Simulation summary

Compound & Theory & Result \\
\hline
Rh Σ11(113) grain boundary with B substituted at the tight site & PET-MAD (a learned potential) & grain boundary segregation energy per defect -0.41 eV; boundary energy γ -0.11 J m-2; GB excess volume 0.663 Å \\
O/Rh(111) at +1.5% strain & HSE06 (our DFT code) & oxygen adsorption energy (θ = 1/4 ML) -1.61 eV; Φ(1/4 ML) − Φ(clean) 0.71 eV \\
gallium dopant replacing germanium at site 5 of atomic plane 3 (coordinated by 2 Ge and 2 Si) at the interface between Si0.5Ge0.5 and amorphous Ti0.50(Si,Ge)0.50, wide sample 7 & r2SCAN & volume change on adding the dopant -1.27 Å3; residual energy following removal of the dopant impurity 0.00018 eV; absolute residual volume change after dopant removal 0.28 Å3 \\
O/Al(111) at -3% strain & HSE06 (VASP, free layers: 4, k points: 12, layers: 7) & oxygen adsorption energy (θ = 1/4 ML) -4.25 eV; energy of adsorption of additional oxygen from 1/4 up to 1/2 monolayer coverage -4.53 eV; Φ(1/4 ML) − Φ(clean) -0.02 eV \\
Mo Σ3(111) grain boundary with C at interstitial site 3 (2-fold supercell) & r2SCAN & grain boundary segregation energy per defect -1.04 eV; boundary energy γ 1.58 J m-2; GB excess volume 0.464 Å; resistance-area product 0.885 fΩ m² \\
P substituting for Si in the amorphous Ti0.50(Si,Ge)0.50 contact film on Si0.5Ge0.5 (site 21 with 6 Ti, 1 Ge and 1 Si neighbors, wide sample 3) & r2SCAN & volume change on adding the dopant 1.71 Å3; residual energy following removal of the dopant impurity 0.0018 eV; absolute residual volume change after dopant removal 0.029 Å3 \\
W Σ3(112) GB (3× cell, F_i at site 1, Si_i at site 3, P_W at the compressed site) & r²SCAN (our DFT code, on a learned potential's structure, mesh ang: 32) & grain boundary segregation energy per defect -0.16 eV \\
antimony dopant replacing silicon at site 1 of atomic plane 5 (coordinated by 4 Si) at the interface between silicon and amorphous Pt0.50Si0.50, sample 1 & HSE06 with spin–orbit coupling & ΔE_seg (bulk reference) -0.64 eV; ΦBn shift -1.545 eV \\
loss of COF2 from F3Si–OCF3 & CCSD(T) at the basis limit & activation energy barrier 1.361 eV; reaction energy -0.200 eV \\
O adlayer on a monolayer Al film on Mo(110) under an imposed strain of -2.8% & PET-MAD (a learned potential) & oxygen adsorption energy (θ = 1/4 ML) -5.34 eV; energy of adsorption of additional oxygen from 1/4 up to 1/2 monolayer coverage -5.07 eV; differential adsorption energy of oxygen on going from 1/2 to 1 monolayer -5.98 eV; perpendicular stretch frequency ν⊥ of O adatoms at 1/4 ML 384 cm-1 \\
GaCl + H3CH2Si–OH insertion reaction & CCSD(T) at the basis limit & precursor complex binding energy 32.37 kJ mol⁻¹; insertion barrier relative to separated reactants 135.80 kJ mol⁻¹; reaction energy ΔE 23.71 kJ mol⁻¹ \\
sample 7 of the contact of amorphous Ti0.50(Si,Ge)0.50 on Si0.5Ge0.5 with Ge replaced by As at plane 1, site 2 (2 Ge and 2 Si neighbours) & HSE06 with spin–orbit coupling & ΔE_seg (bulk reference) -0.7 eV; ΦBn shift -0.486 eV \\
BF + H3Si–SnH3 insertion reaction & CCSD(T) at the basis limit & insertion barrier relative to separated reactants 100.80 kJ mol⁻¹; reaction energy ΔE -122.42 kJ mol⁻¹ \\
W Σ3(112) GB (3× cell, F_i at site 1, Si_i at site 3, S_W at the compressed site) & r2SCAN & grain boundary segregation energy per defect -0.26 eV; boundary energy γ 0.5 J m-2; GB excess volume 1.03 Å; resistance-area product 1.898 fΩ m² \\
Σ27(115) grain boundary in Cu with substitutional S at the loose site (2-fold supercell) & r²SCAN (our DFT code, on a learned potential's structure, coarse mesh) & grain boundary segregation energy per defect -0.75 eV; boundary energy γ 0.45 J m-2 \\
substitutional In on Si site 1 (3 Ti, 2 Ge and 1 Si neighbors) in plane 1 of the amorphous Ti0.62(Si,Ge)0.38/Si0.5Ge0.5 interface (sample 3) & HSE06 with spin–orbit coupling & ΔE_seg (bulk reference) -1.25 eV; ΦBn shift -0.084 eV \\
Na migration along Si²⁺-O-Si⁴⁺ at the Si(001)/SiO2 interface (model A, across site 15, Si-O-Si angle 142°) & HSE06 & formation energy E_f relative to the atom in bulk crystalline Si -2.76 eV; energy change ΔE of the diffusion jump 0.930 eV; migration barrier Em 1.28 eV \\
B hopping along Si⁰-Si²⁺-O at a thick rough Si(001)/SiO2 interface, model C (entry 34: Si-Si 2.36 Å, Si-O-Si 138°) & r²SCAN (VASP, relaxed, arrangements: 3) & energy change ΔE of the diffusion jump -1.38 eV \\
a Σ5(310) grain boundary in Mo with S for its roomy atom, in a 2-fold cell & r2SCAN & grain boundary segregation energy per defect -1.85 eV; boundary energy γ 0.89 J m-2; GB excess volume 0.673 Å; resistance-area product 0.974 fΩ m² \\
Ga-doped a-Ti0.50Si0.50/Si contact (sample 15, dopant on Si site 4 in the film, coordination 6 Ti + 2 Si) & r²SCAN (our DFT code, on VASP's structure) & ΔE_seg (bulk reference) -0.79 eV; ΦBn shift -0.091 eV \\
GaH + FH2Si–NH2 insertion reaction & CCSD(T) at the basis limit & insertion barrier relative to separated reactants 74.95 kJ mol⁻¹; reaction energy ΔE -40.73 kJ mol⁻¹ \\
O2 on a clean Pd monolayer on Rh(111) & the mean of r²SCAN and BEEF-vdW & Ea for O2 dissociation 0.41 eV; reaction energy for dissociative O2 adsorption -1.50 eV; electron work function prior to the arrival of O2 5.19 eV \\
Al(NH2) + H3Si–NH2 insertion reaction & CCSD(T) at the basis limit & precursor complex binding energy 24.31 kJ mol⁻¹; insertion barrier relative to separated reactants 46.68 kJ mol⁻¹; reaction energy ΔE -137.63 kJ mol⁻¹ \\
carbon dopant replacing silicon at site 2 of atomic plane 3 (coordinated by 4 Si) at the interface between silicon and amorphous Ti0.50Si0.50, sample 26 & r²SCAN (our DFT code, unrelaxed, k points: 4) & ΔE_seg (bulk reference) -0.08 eV; ΦBn shift 0.154 eV \\